Task: estimate the PET-OMat-S (machine-learned potential) result for BeZnTe2 [P3m1].
Answer: lowest zone-centre optic mode frequency (negative when imaginary) 51.90 cm⁻¹, average κ_L at 300 K 17.59 W m⁻¹ K⁻¹, lattice thermal conductivity perpendicular to the c axis at 300 K 18.65 W m⁻¹ K⁻¹, phonon thermal conductivity along the c-axis at 300 K 15.49 W m⁻¹ K⁻¹ and Tr(κ_L)/3 at 300 K with zero isotopic mass variance 18.82 W m⁻¹ K⁻¹

Q: What does DFT (PBEsol) give for CuIn₂PSe₂ [I-4m2] (at 8 GPa)?
A: The lowest zone-centre optic mode frequency (negative when imaginary) is 25.36 cm⁻¹.

Q: What does PET-OMAD-S (machine-learned potential) give for La₂ZrScGe₂ [Immm] (at 8 GPa)?
A: The lowest zone-centre optic mode frequency (negative when imaginary) is 79.04 cm⁻¹.

Q: What does PET-MAD-S 1.6 (machine-learned potential) give for Hg3Cd5S5Se3 [P3m1] (on the lattice of Hg3Zn5S5Se3)?
A: The lowest zone-centre optic mode frequency (negative when imaginary) is -28.17 cm⁻¹.

Task: estimate the DFT (PBEsol) result for Sr2Ru2NiIrAs4 [C222] (-3.6% biaxial strain in the (010) plane, other dimensions held).
Answer: lowest zone-centre optic mode frequency (negative when imaginary) 22.90 cm⁻¹

Task: estimate the PET-OMat-S (machine-learned potential) result for ScNaTe2 [P-3m1].
Answer: lowest zone-centre optic mode frequency (negative when imaginary) 87.96 cm⁻¹, average κ_L at 300 K 2.216 W m⁻¹ K⁻¹, lattice thermal conductivity perpendicular to the c axis at 300 K 2.752 W m⁻¹ K⁻¹, phonon thermal conductivity along the c-axis at 300 K 1.144 W m⁻¹ K⁻¹ and Tr(κ_L)/3 at 300 K with zero isotopic mass variance 2.244 W m⁻¹ K⁻¹

Q: What does DFT (PBEsol) give for chalcopyrite-type CuPN₂ (-3.6% uniaxial strain along [001], other dimensions held)?
A: The lowest zone-centre optic mode frequency (negative when imaginary) is 117.8 cm⁻¹, the relative permittivity ε_r (electronic contribution, averaged over directions) is 6.799, the direction-averaged n(0) is 2.608 and the birefringence (n_e − n_o) is -0.062.

Q: What does MACE-MPA-0+D3(BJ) (machine-learned potential) give for tin sesquioxide [C2/m] (+2% biaxial strain in the (001) plane, other dimensions held)?
A: The lowest zone-centre optic mode frequency (negative when imaginary) is 59.21 cm⁻¹.

Task: estimate the r2SCAN meta-GGA result for antimony(III) phosphate [Cmcm].
Answer: lowest zone-centre optic mode frequency (negative when imaginary) -31.59 cm⁻¹, relative permittivity ε_r (electronic contribution, averaged over directions) 3.665 and direction-averaged n(0) 1.915

Task: estimate the HSE06 hybrid DFT result for AuAg₂Zn [P4/mmm].
Answer: lowest zone-centre optic mode frequency (negative when imaginary) 83.02 cm⁻¹

Q: What does PET-OMAD-S (machine-learned potential) give for Pb₃Sn₂SeTe₄ [I4mm] (+2.4% uniaxial strain along [100], other dimensions held)?
A: The lowest zone-centre optic mode frequency (negative when imaginary) is -42.13 cm⁻¹.

Q: What does CHGNet 0.3.0 (machine-learned potential) give for In3AlP4 [Pm]?
A: The lowest zone-centre optic mode frequency (negative when imaginary) is 20.78 cm⁻¹.

Task: estimate the HSE06 hybrid DFT result for BaSi2 [P6/mmm] (+0.5% uniaxial strain along [11-20]).
Answer: lowest zone-centre optic mode frequency (negative when imaginary) -118.7 cm⁻¹

Task: estimate the r2SCAN meta-GGA result for HfZrO4 [I-4m2].
Answer: lowest zone-centre optic mode frequency (negative when imaginary) 131.1 cm⁻¹, average κ_L at 300 K 15.39 W m⁻¹ K⁻¹, lattice thermal conductivity perpendicular to the c axis at 300 K 18.99 W m⁻¹ K⁻¹, phonon thermal conductivity along the c-axis at 300 K 8.195 W m⁻¹ K⁻¹ and Tr(κ_L)/3 at 300 K with zero isotopic mass variance 15.51 W m⁻¹ K⁻¹

Task: estimate the N12 result for Cs₂YbCl₄ [I4/mmm] (at 1.5 GPa).
Answer: lowest zone-centre optic mode frequency (negative when imaginary) -72.74 cm⁻¹

Q: What does PET-OMat-S (machine-learned potential) give for CdHg₂ZnS₄ [Cm] (-1.5% uniaxial strain along [100], other dimensions held)?
A: The lowest zone-centre optic mode frequency (negative when imaginary) is 22.87 cm⁻¹.